Computed values

We ran r2SCAN+D3(BJ) on a neutral missing Y atom (v_Y) (7-fold site) in Sc4Y2O9 (space group R3) (60-atom host supercell, chemical potentials taken from the elemental phases) (remark: doubtful: it includes the strain energy of another functional's geometry) and found that its defect formation energy is 13.72 eV.
When the RuPt(11-20) surface (space group P-6m2) (6.8 Å slab) is calculated with DFT-LDA, the calculated band gap is 0.00 eV.
Experiment gives bulk GaAs (phase not stated) a band gap of 1.4 eV (direct, absorption edge). When the SC16 gallium(III) arsenide(001) surface (10.6 Å slab) is calculated with HSE03, the calculated band gap is 1.06 eV.
We ran GGA-PBE on Ni3AgIn8 (space group P422) and found that its formation enthalpy is -0.08 eV per atom.